Relaxed structures from a DFT study of a free-standing 0.49 nm diameter [001] nanowire of Ta2Si (I4/mcm); 6 atoms per repeat

They can include metastable forms, forms that only their symmetry keeps from distorting, and reference structures, such as a clean host or a free molecule. Many lattices were held, and may come from another functional.

A wire (2 Si and 4 Ta atoms), relaxed in PBEsol:
6
Lattice="5.0566 0 0 0 15.2 0 0 -7.6 13.1636" pbc="T F F"
Ta 0 5.179 5.629
Si 1.264 2.916 5.698
Si 3.793 2.916 5.698
Ta 2.528 4.97 6.754
Ta 0 3.972 7.752
Ta 2.528 2.846 7.96

A wire (2 Si and 4 Ta atoms), relaxed in r2SCAN:
6
Lattice="5.0566 0 0 0 15.2 0 0 -7.6 13.1636" pbc="T F F"
Ta 0 5.171 5.607
Si 1.264 2.926 5.707
Si 3.793 2.926 5.707
Ta 2.528 4.982 6.754
Ta 0 3.972 7.764
Ta 2.528 2.824 7.952
